[r²SCAN+rVV10] trigonal SnZrSSe₃ [P3m1]: hole mass (harmonic mean over directions) = 1.072 m_e
[PBE] rhombohedral lanthanum silver oxide (LaAgO₂) [R3̄m], in the LuAgO₂ lattice: hole mass (harmonic mean over directions) = 0.584 m_e
[PBE+D3(BJ)] monoclinic ordered Hf₀.₅Zr₀.₅I₂Cl₂ [P2], in the HfZrBr₄Cl₄ lattice (remark: doubtful): hole mass (harmonic mean over directions) = 0.722 m_e
[PBE] rhombohedral ordered Mg₀.₅Zn₀.₅SiO₃ [R3], under uniaxial strain of -3.6% in the [112̄0] direction (remark: doubtful): hole mass (harmonic mean over directions) = 2.123 m_e
[PBEsol] monoclinic PdCs₂I₂F₄ [C2/m], under uniaxial strain of -0.5% in the [010] direction: hole mass (harmonic mean over directions) = 0.260 m_e
[BLYP+D3(BJ)] rhombohedral ordered Ga₀.₆Al₀.₄N [R3m], -0.75% (0001) biaxial strain: hole mass (harmonic mean over directions) = 0.589 m_e
[LDA] rhombohedral ordered Mg₀.₁₂₅Zn₀.₈₇₅O [R3m], (101̄0) biaxial strain, ε_∥ = -1.5%, ε_⊥ = 0: hole mass (harmonic mean over directions) = 0.473 m_e
[LDA] rhombohedral SnC₃Si [R3m], P = 12 GPa: hole mass (harmonic mean over directions) = 0.470 m_e
[PBE] kyanite (Al2SiO5) [P-1]: hole mass (harmonic mean over directions) = 2.551 m_e
[optB88-vdW] monoclinic ordered GeS₀.₇₅Se₁.₂₅ [C2], -1% (001) biaxial strain: hole mass (harmonic mean over directions) = 1.478 m_e, energy relative to the unstrained cell = 1.102 meV/atom, mean in-plane stress, positive in tension = -0.685 GPa
[r²SCAN] orthorhombic hafnium tin oxide (Hf₃SnO₈) [C222], in the Hf₃TiO₈ lattice (remark: doubtful): hole mass (harmonic mean over directions) = 2.393 m_e
[PBEsol] tetragonal titanium platinum nickel germanide (Ti₂PtNiGe₂) [P4̄m2]: hole mass (harmonic mean over directions) = 0.734 m_e